Compound & Space group & Functional & λ at the reflectance dip [nm] & Reflectivity at the dip [%] \\
\hline
Sr$_2$Ca$_2$Au$_3$ & R$\bar{3}$m, no. 166 & r2SCAN meta-GGA & 430 & 21 \\
SrPtZn & Pnma, no. 62 & r2SCAN meta-GGA & 420 & 44 \\
AuGaSi & C2/m, no. 12 & r2SCAN meta-GGA & 420 & 55 \\
Ta4Au2CN & P-3m1 & r2SCAN meta-GGA & 480 & 48 \\
Sc$_5$ZrRh$_6$ & Cmmm, no. 65 & r2SCAN meta-GGA & 420 & 30 \\
Pd$_3$Sn$_2$Se$_2$ & R$\bar{3}$m, no. 166 & r2SCAN meta-GGA & 470 & 48 \\
YZnAl & P6$_3$/mmc, no. 194 & r2SCAN meta-GGA & 480 & 31 \\
Ti$_2$NbGa$_4$ & I4/mmm, no. 139 & r2SCAN meta-GGA & 420 & 42 \\
Y$_2$MgRh$_4$Ga$_3$ & P$\bar{4}$m2, no. 115 & r2SCAN meta-GGA & 510 & 55 \\
LaNiIrGa$_2$ & P4/nmm, no. 129 & r2SCAN meta-GGA & 660 & 51 \\
CaAuIn$_5$ & P4/mmm, no. 123 & r2SCAN meta-GGA & 440 & 65 \\
TiTaMoRu & F$\bar{4}$3m, no. 216 & r2SCAN meta-GGA & 470 & 55 \\
Mg$_2$RhAl & P4mm, no. 99 & r2SCAN meta-GGA & 620 & 54 \\
Sc2Ga2Sn & P4/mbm & r2SCAN meta-GGA & 390 & 48 \\
CaCu$_6$Al$_6$ & Immm, no. 71 & r2SCAN meta-GGA & 480 & 56 \\
Ta$_6$RuGa & Pm$\bar{3}$, no. 200 & r2SCAN meta-GGA & 420 & 56 \\
Pd$_2$ZnIn$_2$ & P$\bar{3}$m1, no. 164 & r2SCAN meta-GGA & 670 & 45 \\
Rb$_2$AgCuBr$_4$Cl$_2$ & I4/mmm, no. 139 & r2SCAN+U+rVV10 & 400 & 2 \\
BaCuAl & Pnma, no. 62 & r2SCAN meta-GGA & 410 & 42 \\
LaPd$_2$ZnAl & P4/nmm, no. 129 & r2SCAN meta-GGA & 420 & 37 \\
Ca$_4$LaIn$_5$ & P4/mmm, no. 123 & r2SCAN meta-GGA & 480 & 56 \\
LaIn$_3$Te$_4$ & R$\bar{3}$m, no. 166 & r2SCAN+rVV10 & 720 & 32 \\
La$_2$BeSiN & P2$_1$/m, no. 11 & r2SCAN meta-GGA & 400 & 31 \\
HfRhIrPt & Pmmm & r2SCAN meta-GGA & 530 & 42 \\